DFT-HSE06 gives WAlO4 (space group C2/m) (under biaxial strain of +2% in the (001) plane, other dimensions fixed) (remark: doubtful: two programs disagree under PBEsol) a ΔE vs. the undeformed cell of 14.86 meV per atom.
AM05 predicts that alpha-GeTe (sheared by +2.25% between the [0001] and [1-100] axes) has a ΔE vs. the undeformed cell of 1.515 meV per atom and a shear stress of 0.826 GPa.
rigid-ion Morse (force field) gives SrZnO2 (space group R-3m) (-1.2% equibiaxial strain in (0001)) (remark: doubtful: it relaxed to a cell whose proportions differ from the given one's by over 8%) a ΔE vs. the undeformed cell of 1.182 meV per atom and an avg. in-plane stress (+ = tension) of -0.816 GPa.
vdW-DF3-opt1 gives Si3Se4 (space group Pbam) (+1.6% strain applied along the [010] axis) a ΔE vs. the undeformed cell of 0.190 meV per atom and a uniaxial stress σ (positive in tension) of 0.556 GPa.
rVV10 predicts that Nb3Te2 (space group I4/mmm) (under biaxial strain of +2% in the (001) plane, other dimensions fixed) (remark: doubtful) has a ΔE vs. the undeformed cell of 14.63 meV per atom.
DFT (LDA) predicts that sphalerite-type CdTe (+2% strain applied along the [001] axis) has a ΔE vs. the undeformed cell of 1.014 meV per atom and a uniaxial stress σ (positive in tension) of 0.496 GPa.
optB88-vdW gives Ba2ZrTiO6 (space group Fm-3m) (+0.75% uniaxial strain along [111]) a ΔE vs. the undeformed cell of 0.632 meV per atom and a uniaxial stress σ (positive in tension) of 1.921 GPa.
PET-OMat-S (machine-learned potential) gives CsKBrI (space group R3m) (-1% strain applied along the [0001] axis) a ΔE vs. the undeformed cell of 0.143 meV per atom and a uniaxial stress σ (positive in tension) of -0.095 GPa.